DFT results

Crystal & Space group & Method & Theoretical onset above band gap [eV] & Onset of direct absorption at 10 per μm [eV] & Direct absorption at 589 nm [per μm] & Efficiency of an ideal solar cell 0.5 μm thick by direct absorption [%] \\
\hline
Ge2 Se5 Sr2 & P2$_1$/c, No. 14 & r2SCAN+rVV10 shifted to the HSE06 gap & 0.24 & 2.78 & 0.00 & 13.8 \\
In1 Sc1 Te3 Zn1 & Cmcm, No. 63 & r2SCAN+rVV10 shifted to the HSE06 gap & 0.45 & 2.12 & 9.4 & 21.4 \\